{"compound": "Cu3NbSe2S2", "space_group": "Cmm2", "method": "r²SCAN", "largest longitudinal e [C/m²]": 0.15, "largest longitudinal d [pC/N]": 3.5, "largest shear d [pC/N]": 6.4, "size of hydrostatic d [pC/N]": 0.7, "largest longitudinal g [mV m/N]": 57.3, "largest thickness coupling k2 [%]": 0.6}
{"compound": "CsCrV2O7 (cesium chromium vanadium oxide)", "space_group": "P2/c", "method": "r²SCAN+U", "volume [Å³/atom]": 13.3}
{"compound": "BaMg2Si2", "space_group": "I4/mmm", "method": "r²SCAN+SOC", "remark": "The undoped crystal's own electrons and holes change the coefficient by 10 μV/K or more up to 10²¹ per cm³ at 300 K, up to 10²¹ at 600 K and up to 10²¹ at 900 K, and the second set's often at heavier doping and lower temperature too. Those values, of which some even have their sign reversed, hang on the overlap, and on giving electrons and holes the same relaxation time. r2SCAN can close a real gap. HSE06 gives these bands no gap", "undoped Seebeck coefficient (a, 300 K) [μV/K]": 2, "undoped Seebeck coefficient (a, 600 K) [μV/K]": 4, "undoped Seebeck coefficient (a, 900 K) [μV/K]": 8, "undoped Seebeck coefficient (c, 300 K) [μV/K]": 4, "undoped Seebeck coefficient (c, 600 K) [μV/K]": -17, "undoped Seebeck coefficient (c, 900 K) [μV/K]": -56}
{"compound": "Li2CoSiO4", "space_group": "Pna21", "method": "r²SCAN+U", "formation energy [eV/atom]": -2.45}
{"compound": "SrCaSi (strontium calcium silicide)", "space_group": "Pnma", "method": "r²SCAN+SOC", "remark": "The undoped crystal's own electrons and holes change the coefficient by 10 μV/K or more up to 10¹⁸ per cm³ at 600 K and up to 10¹⁹ at 900 K, and the second set's often at heavier doping and lower temperature too. Those values, of which some even have their sign reversed, hang on the gap, and on giving electrons and holes the same relaxation time. r2SCAN usually makes a gap too narrow. HSE06 gives these bands a gap of 0.86 eV", "undoped carriers of each sign (600 K) [per cm³]": 8.4e+16, "undoped carriers of each sign (900 K) [per cm³]": 1.8e+18}
{"compound": "Cu2HgGeSe3S", "space_group": "Cm", "method": "r²SCAN", "remark": "without LO-TO splitting", "highest zone-center phonon frequency [cm-1]": 336}
{"compound": "PbGaO(BO3)", "space_group": "Pnma", "system": "electrons", "method": "HSE06+SOC", "highest power factor over relaxation time (300 K) [×10¹⁰ W/(m K² s)]": 17, "highest power factor over relaxation time (600 K) [×10¹⁰ W/(m K² s)]": 31, "highest power factor over relaxation time (900 K) [×10¹⁰ W/(m K² s)]": 41}
{"compound": "ordered Cd0.5Zn0.5O", "space_group": "P-4m2", "method": "HSE06+SOC", "undoped Seebeck coefficient (a, 900 K) [μV/K]": -613, "undoped Seebeck coefficient (c, 900 K) [μV/K]": -584}
{"compound": "Sr3SnSe4 (strontium tin selenide)", "space_group": "Pmm2", "system": "electrons", "method": "r²SCAN+SOC", "remark": "The undoped crystal's own electrons and holes change the coefficient by 10 μV/K or more up to 10¹⁸ per cm³ at 900 K, and the second set's often at heavier doping and lower temperature too. Those values hang on the gap, and on giving electrons and holes the same relaxation time. r2SCAN usually makes a gap too narrow. HSE06 gives these bands a gap of 0.98 eV", "Seebeck coefficient at 600 K (doping 1e+18 per cm³) [μV/K]": -456, "Seebeck coefficient at 600 K (doping 1e+19 per cm³) [μV/K]": -259, "Seebeck coefficient at 600 K (doping 1e+20 per cm³) [μV/K]": -86}
{"compound": "Li3SmBi2 intermetallic", "space_group": "P-3m1", "system": "electrons", "method": "r²SCAN+SOC", "remark": "The undoped crystal's own electrons and holes change the coefficient by 10 μV/K or more up to 10²¹ per cm³ at 300 K, up to 10²¹ at 600 K and up to 10²¹ at 900 K, and the second set's often at heavier doping and lower temperature too. Those values hang on the overlap, and on giving electrons and holes the same relaxation time. r2SCAN can close a real gap. In the DFT code and without spin-orbit coupling, HSE06 gives these bands no gap", "Seebeck coefficient at 900 K (doping 1e+18 per cm³) [μV/K]": -23, "Seebeck coefficient at 900 K (doping 1e+19 per cm³) [μV/K]": -25, "Seebeck coefficient at 900 K (doping 1e+20 per cm³) [μV/K]": -35, "Seebeck coefficient at 900 K (doping 1e+21 per cm³) [μV/K]": -74}
{"compound": "Bi2MgS4 (bismuth magnesium sulfide)", "space_group": "C2/m", "system": "electrons", "method": "r²SCAN+SOC", "Seebeck coefficient at 600 K (doping 1e+18 per cm³) [μV/K]": -616, "Seebeck coefficient at 600 K (doping 1e+19 per cm³) [μV/K]": -418, "Seebeck coefficient at 600 K (doping 1e+20 per cm³) [μV/K]": -219, "Seebeck coefficient at 600 K (doping 1e+21 per cm³) [μV/K]": -48}
{"compound": "Bi2Mo3O12", "space_group": "P21/c", "system": "at 300 K", "method": "r²SCAN", "median free path (heat carriers) [nm]": 6.3, "median speed (heat carriers) [km/s]": 1.8, "median lifetime (heat carriers) [ps]": 2.8}
{"compound": "LiOsF6", "space_group": "R-3", "method": "r²SCAN", "mean on site force constant (Li) [N/m]": 43, "mean on site force constant (Os) [N/m]": 937, "mean on site force constant (F) [N/m]": 173}
{"compound": "BiMg2SbO6", "space_group": "R3", "method": "r²SCAN", "remark": "signs depend on the cell's orientation", "piezoelectric strain coefficient (d11) [pC/N]": -0.9, "piezoelectric strain coefficient (d14) [pC/N]": 3.1, "piezoelectric strain coefficient (d15) [pC/N]": -4.6, "piezoelectric strain coefficient (d22) [pC/N]": -1.9, "piezoelectric strain coefficient (d31) [pC/N]": 1.8, "piezoelectric strain coefficient (d33) [pC/N]": -1.5}
{"compound": "TmCuS2 (thulium copper sulfide)", "space_group": "Pnma", "system": "at T = 300 K", "method": "r²SCAN", "frequency below which heat is carried in 100 nm grains (50%) [cm-1]": 46, "frequency below which heat is carried in 100 nm grains (90%) [cm-1]": 126}
{"compound": "LaYS2F2", "space_group": "P4mm", "method": "r²SCAN+SOC", "undoped Seebeck coefficient (900 K) [μV/K]": -549}
{"compound": "wurtzite BAs", "space_group": "P63mc", "system": "electrons", "method": "HSE06+SOC", "Seebeck coefficient at 300 K (doping 1e+18 per cm³) [μV/K]": -519, "Seebeck coefficient at 300 K (doping 1e+19 per cm³) [μV/K]": -323, "Seebeck coefficient at 300 K (doping 1e+20 per cm³) [μV/K]": -144, "Seebeck coefficient at 300 K (doping 1e+21 per cm³) [μV/K]": -59}
{"compound": "CuGa2AsTe2", "space_group": "I-4m2", "method": "r²SCAN+rVV10 and r²SCAN", "electron Frohlich coupling": 0.052, "electron polaron binding [meV]": 1.5, "electron polaron mass [m_e]": 0.052, "hole Frohlich coupling": 0.127, "hole polaron binding [meV]": 3.6, "hole polaron mass [m_e]": 0.31}
{"compound": "CuSnSeF", "space_group": "P4/nmm", "system": "holes", "method": "r²SCAN+SOC", "remark": "The undoped crystal's own electrons and holes change the coefficient by 10 μV/K or more up to 10¹⁸ per cm³ at 600 K and up to 10¹⁹ at 900 K, and the second set's often at heavier doping and lower temperature too. Those values, of which some even have their sign reversed, hang on the gap, and on giving electrons and holes the same relaxation time. r2SCAN usually makes a gap too narrow. HSE06 gives these bands a gap of 1.23 eV", "Seebeck coefficient at 600 K (doping 1e+18 per cm³) [μV/K]": 674, "Seebeck coefficient at 600 K (doping 1e+19 per cm³) [μV/K]": 518, "Seebeck coefficient at 600 K (doping 1e+20 per cm³) [μV/K]": 320, "Seebeck coefficient at 600 K (doping 1e+21 per cm³) [μV/K]": 128}
{"compound": "CsTmS2 (cesium thulium sulfide)", "space_group": "R-3m", "system": "holes", "method": "HSE", "Seebeck coefficient at 300 K (doping 1e+18 per cm³) [μV/K]": 569, "Seebeck coefficient at 300 K (doping 1e+19 per cm³) [μV/K]": 372, "Seebeck coefficient at 300 K (doping 1e+20 per cm³) [μV/K]": 186, "Seebeck coefficient at 300 K (doping 1e+21 per cm³) [μV/K]": 60}
{"compound": "Ti2O(PO4)2", "space_group": "P-1", "system": "electrons", "method": "r²SCAN+SOC", "remark": "The electrons are so heavy that they may hop rather than move in bands, which the calculation assumes", "highest power factor over relaxation time (300 K) [×10¹⁰ W/(m K² s)]": 3.5, "highest power factor over relaxation time (600 K) [×10¹⁰ W/(m K² s)]": 5.5, "highest power factor over relaxation time (900 K) [×10¹⁰ W/(m K² s)]": 5.8}
{"compound": "La2SnO2S3", "space_group": "Pnma", "system": "at T = 300 K", "method": "r²SCAN", "cubic forces at classical thermal displacements percent of harmonic": 17, "four phonon percent of heat carrying phonons scattering": 17, "tunnelling percent of conductivity": 13}
{"compound": "YMoB4 (yttrium molybdenum boride)", "space_group": "Pbam", "system": "electrons", "method": "r²SCAN+SOC", "remark": "The undoped crystal's own electrons and holes change the coefficient by 10 μV/K or more up to 10¹⁸ per cm³ at 300 K, up to 10¹⁹ at 600 K and up to 10²⁰ at 900 K, and the second set's often at heavier doping and lower temperature too. Those values hang on the gap, and on giving electrons and holes the same relaxation time. r2SCAN usually makes a gap too narrow. HSE06 gives these bands a gap of 0.54 eV", "Seebeck coefficient at 600 K (doping 1e+18 per cm³) [μV/K]": -14, "Seebeck coefficient at 600 K (doping 1e+19 per cm³) [μV/K]": -195, "Seebeck coefficient at 600 K (doping 1e+20 per cm³) [μV/K]": -302, "Seebeck coefficient at 600 K (doping 1e+21 per cm³) [μV/K]": -133}
{"compound": "Ge2Sb2Se5", "space_group": "P-3m1", "system": "electrons", "method": "r²SCAN+SOC", "remark": "The undoped crystal's own electrons and holes change the coefficient by 10 μV/K or more up to 10¹⁹ per cm³ at 600 K and up to 10¹⁹ at 900 K, and the second set's often at heavier doping and lower temperature too. Those values, of which some even have their sign reversed, hang on the gap, and on giving electrons and holes the same relaxation time. r2SCAN usually makes a gap too narrow. HSE06 gives these bands a gap of 0.38 eV", "highest power factor over relaxation time (with a coefficient of at least 100 microvolt per K, 300 K) [×10¹⁰ W/(m K² s)]": 2.5}
{"compound": "NdTaO4", "space_group": "P2/c", "system": "at 600 K", "method": "r²SCAN", "frequency below which heat is carried (50%) [cm-1]": 65, "frequency below which heat is carried (90%) [cm-1]": 356}
{"compound": "CoIn2TeO8", "space_group": "Cmmm", "system": "at 600 K", "method": "r²SCAN+U", "frequency below which heat is carried (50%) [cm-1]": 89, "frequency below which heat is carried (90%) [cm-1]": 269}
{"compound": "Ti10Ga6N (titanium gallium nitride)", "space_group": "P-31m", "method": "r²SCAN", "remark": "without LO-TO splitting", "highest zone-center phonon frequency [cm-1]": 475}
{"compound": "Th3N4 (thorium nitride)", "space_group": "R-3m", "method": "r²SCAN", "mean longitudinal polar phonon [meV]": 65}
{"compound": "BaMg2Bi2 intermetallic", "space_group": "P-3m1", "method": "r²SCAN+rVV10", "remark": "without LO-TO splitting", "highest zone-center phonon frequency [cm-1]": 234}
{"compound": "Ba3Ge6O12N2", "space_group": "P-3", "system": "holes", "method": "HSE06+SOC", "highest power factor over relaxation time (300 K) [×10¹⁰ W/(m K² s)]": 11, "highest power factor over relaxation time (600 K) [×10¹⁰ W/(m K² s)]": 14, "highest power factor over relaxation time (900 K) [×10¹⁰ W/(m K² s)]": 13}
{"compound": "Pd(AsF6)2", "space_group": "P-1", "system": "electrons", "method": "HSE06+SOC", "remark": "The electrons are so heavy that they may hop rather than move in bands, which the calculation assumes", "Seebeck coefficient at 900 K (doping 1e+18 per cm³) [μV/K]": -797, "Seebeck coefficient at 900 K (doping 1e+19 per cm³) [μV/K]": -599, "Seebeck coefficient at 900 K (doping 1e+20 per cm³) [μV/K]": -400, "Seebeck coefficient at 900 K (doping 1e+21 per cm³) [μV/K]": -195}
{"compound": "C8H8Cl2CoN4", "space_group": "I4122", "method": "r²SCAN+rVV10 and HSE06", "elastic constant (C11) [GPa]": 28.5, "elastic constant (C12) [GPa]": 8.4, "elastic constant (C13) [GPa]": 21.9, "elastic constant (C33) [GPa]": 61.2, "elastic constant (C44) [GPa]": 14.8, "elastic constant (C66) [GPa]": 10.2}